DFT results

When the (321) surface of cubic Nb6ReAu (Pm-3) is calculated with DFT-r2SCAN, the specific surface energy is 2.68 J m⁻². When the (010) surface of monoclinic AlB15As8P8 (C2) is calculated with DFT-r2SCAN, the specific surface energy is 1.70 J m⁻². When the (10-11) surface of hexagonal NaLiBi (P-62m) is calculated with r2SCAN+rVV10, the specific surface energy is 0.46 J m⁻². When the (211) surface of cubic TiRh2Be (Fm-3m) is calculated with DFT-r2SCAN, the specific surface energy is 2.79 J m⁻². When the (110) surface of Ba4Zr3TiO12 (I4mm) is calculated with DFT-r2SCAN, the specific surface energy is 1.51 J m⁻². We ran DFT-r2SCAN on the (10-10) surface of hexagonal Tb6CoBi2 (P-62m) and found that its specific surface energy is 0.84 J m⁻². When the (001) surface of B11 TiAu (P4/nmm) is calculated with DFT-PBEsol, the specific surface energy is 1.71 J m⁻². We ran DFT-r2SCAN on the (104) surface of tetragonal ThMn2Ge2 (I4/mmm) and found that its specific surface energy is 1.36 J m⁻².